Calculated properties

Calculations on a surface O atom (bonded to H and 2 La; 0.1 Å above the adsorbate-free surface's top heavy atom) beside reacted HCOOH (split into CHO2 (on La) and H (on O)) on hydroxylated hexagonal La₂O₃(0001) with a surface OH concentration of 10.0 × 10¹⁴ cm⁻² (θ = 0.83 nm⁻²) with r2SCAN on r2SCAN+rVV10 geometries (remark: one of several forms of this termination; the surface is metastable, as it has a lower form; other products may be lower; a little less sure, as it converged slowly) yield a Bader charge of O (with the core hole, counting its charge) of -0.80 e.
With r2SCAN meta-GGA, we obtain for the (W_Hf–Lu_Hf) defect complex in monoclinic HfO₂ (P2₁/c) (q = +1) a Bader charge of O (one atom 3.1 Å from the defect's centre, the higher in value of 2 sorts there) of -1.28 e, a Bader charge of O (one atom 3.3 Å from the defect's centre) of -1.27 e, a Bader charge of Hf (one atom 3.3 Å from the defect's centre) of 2.67 e, a Bader charge of O (one atom 3.4 Å from the defect's centre) of -1.36 e, a Bader charge of O (one atom 3.7 Å from the defect's centre) of -1.29 e and a Bader charge of O (one atom 3.9 Å from the defect's centre) of -1.36 e.
Calculations on a surface O atom (bonded to H and Si, and to Ru of the adsorbate; level with the adsorbate-free surface's top heavy atom) beside the adsorbed product of the step O-Ru(C5H5)* + O3 → O-Ru(C5H5O3)* (earlier: RuCp2 binds at O-H and loses Cp as CpH) on (101) surface of α-cristobalite SiO₂ with a single-silanol density of 4.9 nm⁻² (θ = 0.61 nm⁻²) with r2SCAN on r2SCAN+rVV10 geometries (remark: the product may have lower forms) yield a Bader charge of O (ground state) of -1.43 e and a Bader charge of O (with the core hole, counting its charge) of -0.89 e.
With r2SCAN on r2SCAN+rVV10 geometries, we obtain for a surface O atom (bonded to 3 Al, and to Si of the adsorbate; level with the adsorbate-free surface's top heavy atom; one of 3 alike) beside reacted SiCl2 (split into Si (on O) and 2 × Cl (on Al)) on bare α-Al₂O₃ (0001) substrate (θ = 0.73 nm⁻²) (remark: other products may be lower) a Bader charge of O (ground state) of -1.69 e, a Bader charge of O (with the core hole, counting its charge) of -1.00 e and a range of the initial-state O 1s shifts over the like atoms (highest less lowest) of 0.21 eV.